Computed values

According to r²SCAN, hexagonal lead germanide (PbGe) (P63mc, #186) (+0.75% biaxial strain in the (11-20) plane) has a cell volume per atom of 32.1 Å³ per atom.